DFT results

hexagonal ZrNiGa in #189 by r2SCAN+rVV10 -> energy of formation -0.70 eV/atom
LaY3 in Cmcm by DFT (PBEsol) -> energy of formation 0.10 eV/atom
orthorhombic Zn<sub>3</sub>F<sub>7</sub> in #65 by DFT (PBEsol) -> energy of formation -1.99 eV/atom
orthorhombic RbSm<sub>2</sub>CuS<sub>4</sub> in #63 by r2SCAN meta-GGA -> energy of formation -1.91 eV/atom